beta-PbF2 (111), ligand transfer F* + SiHCl(CH3)2 → Cl* + SiHF(CH3)2, which hands Cl to a top Pb atom (originally bonded to 7 F), 1.35 nm² surface cell by ωB97M-V//r2SCAN+rVV10 (remark: r2SCAN+rVV10 missed its lab check on barriers; may include a rearrangement of the surface) -> E_a,rev (from the adsorbed products) 1.23 eV
ordered Hf0.5Zr0.5O2 (Pc), La–Ti complex (La(Hf)–Ti(Hf)), polar orthorhombic, layer-by-layer Hf/Zr ordering on (001), defect charge -1 by r2SCAN meta-GGA -> q_Bader(O) for one atom 3.2 Å from the defect center -1.28 e, q_Bader(Zr) for one atom 3.4 Å from the defect center 2.65 e, q_Bader(O) for one atom 3.7 Å from the defect center -1.32 e, q_Bader(O) for one atom 3.8 Å from the defect center -1.35 e, q_Bader(O) for one atom 3.9 Å from the defect center -1.32 e, q_Bader(O) for one atom 4.0 Å from the defect center -1.33 e
amorphous indium gallium zinc oxide with an atomic ratio of In:Ga:Zn = 1:1:2, Zn atom (bonded to 5 O at 2.01 to 2.28 Å), pristine, quenched model 8 by r2SCAN with semicore states (remark: such values missed their lab check; a learned potential made the glass) -> nuclear quadrupole coupling constant C_Q of ⁶⁷Zn 9.7 MHz
gas-phase reaction Ti(tBu)(OMe)3 → Ti(OMe)3 + tBu by a collision-limit estimate on r2SCAN-D4//PBE0-D3(BJ) (remark: not checked against measurements) -> common logarithm of an upper bound on the high-pressure-limit rate constant in s⁻¹ at 200 °C -1.1, common logarithm of an upper bound on the high-pressure-limit rate constant in s⁻¹ at 300 °C 2.7, common logarithm of an upper bound on the high-pressure-limit rate constant in s⁻¹ at 400 °C 5.4
F diffusion within the Σ5 symmetric tilt grain boundary with (210) boundary plane and [001] tilt axis in fcc Rh by r2SCAN meta-GGA (remark: this method missed its lab check) -> energy of F in the substitutional position above its ground-state configuration there 0.07 eV, energy difference between interstitial F and the most stable state of F there 0.00 eV
diffusion of chlorine along the Σ3 (111)[1-10] symmetrical tilt grain boundary in face-centered cubic copper by RPBE (remark: the same calculation in r2SCAN missed its lab check) -> diffusion barrier of the Cl_CuV_Cu pair along [1-10] 0.97 eV, diffusion barrier of the Cl_CuV_Cu pair along [11-2] 0.97 eV
diamond (Fd-3m) with In on 3.12% of the C sites (5.5×10²¹ cm⁻³), periodic array of neutral dopants, at the undoped r2SCAN lattice, no spin-orbit coupling by HSE06 on r2SCAN geometries (remark: not checked against measurements) -> calculated host E_g without dopants 5.296 eV
gaseous n-Si4H10, name: tetrasilane by binary-encounter-Bethe (BEB) theory on G0W0 levels//ωB97X-D3(BJ) (remark: not checked against measurements) -> total electron-impact ionization cross section at 12 eV 0.750 Å², total electron-impact ionization cross section at 15 eV 3.71 Å², total electron-impact ionization cross section at 20 eV 8.71 Å², total electron-impact ionization cross section at 30 eV 15.0 Å², total electron-impact ionization cross section at 50 eV 18.3 Å², total electron-impact ionization cross section at 70 eV 18.2 Å²
the reaction Mo((CH3)3CN)2(N(CH3)2)2* + H* → Mo((CH3)3CN)2(N(CH3)2)* + HN(CH3)2* on Si-terminated tetragonal MoSi2(112) precovered with 4.8 H per nm², 1.65 nm² cell by RPBE//rev-vdW-DF2 (remark: the surface itself rearranges) -> E_a relative to separately adsorbed reactants 0.94 eV
BiSbTe3 (P2/m), S incorporated on the Te sublattice (S(Te)), ordered alloy, site 2n, 1 × Sb + 2 × Bi at ⟨d⟩ = 3.04 Å by HSE06 hybrid DFT (remark: this method missed its lab check) -> only stable charge state 0.00 e
bare TiN(100) surface, surface Ti atom (bonded to 5 N, and to N of the adsorbate; level with the adsorbate-free surface's top heavy atom; one of 4 alike) beside the adsorbed product of the step Sn(NMe2)4 → Sn(NMe2)3* + NMe2*, at a coverage of 0.86/nm² by RPBE ΔSCF on r2SCAN+rVV10 geometries (remark: its lab check passed, but had no case like this; the product may have lower forms) -> Ti 2p3/2 BE shift from the substrate signal 0.26 eV
MoP (P-6m2), interstitial O, most stable site, O next to 3 Mo and 6 P, O taken from O2 gas by r2SCAN meta-GGA (remark: not checked against measurements) -> energy of solution ΔE_sol (ZPE not included) 0.24 eV, solution energy E_sol including zero-point energy 0.28 eV
amorphous indium gallium zinc oxide with an atomic ratio of In:Ga:Zn = 1:4:1, O atom (bonded to 1 In and 2 Ga; 2.53 Å from the defect) at an O vacancy (charge +2; the missing O was bonded to 2 Ga and 1 Zn; nearest metals Ga at 1.6 Å, Ga at 2.4 Å, Zn at 2.7 Å, Ga at 3.0 Å and Ga at 3.5 Å) by HSE06 on r2SCAN geometries (remark: such values missed their lab check; a learned potential made the glass; includes a lasting rearrangement of the glass) -> oxygen-17 quadrupolar coupling C_Q 4.22 MHz
(0001) surface of β-Si3N4 terminated by NH2 (6.0 nm⁻²) and NH (6.0 nm⁻²), etch step (*N)2(*NH)SiH + HF(g) → (*N)2SiHF···*NH2 (HF adding across the Si-N back bond (to *NH)), 1.50 nm² surface cell by rev-vdW-DF2//r2SCAN+rVV10 (remark: r2SCAN+rVV10 missed its lab check on barriers; a higher saddle may lie on the way) -> barrier height ΔE‡ above the adsorbed pre-reaction complex 1.12 eV
oxidation of the In–N bond in the InN cluster model InCl2(H2O)-NH2 by Br2 in aqueous solution, 1 M etchant, +3 explicit H2O, multi-step oxidation by ωB97M-V/C-PCM//B3LYP-D4 (remark: this method missed its lab check; the change with temperature is unreliable; rough, as its top isn't a saddle; the metal has fewer neighbors than in many solids, so may react far more easily than its film; the metal may hold too few waters; ωB97M-V's barriers on metals are below measured ones) -> log10(k_Eyring/s⁻¹) per bond at 80 °C with 1 mol/L etchant 2.5
hydroxylated monoclinic ZrO2(-111), with 4.5 bridging OH per nm², B atom (in BCl2; bonded to 2 Cl, and to 2 O of the surface) of the adsorbed product of the step O-H* + BCl3 → O-BCl2* + HCl, coverage 0.75 per nm² by r2SCAN on r2SCAN+rVV10 geometries (remark: the product may have lower forms) -> ground-state q_Bader(B) 2.21 e, Bader atomic charge q(B) in the core-hole final state, hole charge counted 1.48 e, ΔN_Bader of the adsorbate (core-hole state minus ground state, overestimates charge transfer) 0.86